formula; symmetry; system; functional; remark; electron mobility along the field by Monte Carlo at 600 K, in the slowest direction [cm²/(V s)]
HgZnO₂; R3̄m, No. 166; bands: hse06, direction: slowest, kelvin: 600, field: 100, length: 50; ensemble Monte Carlo (on r2SCAN's valleys corrected by HSE06); with imaginary phonons left out; 39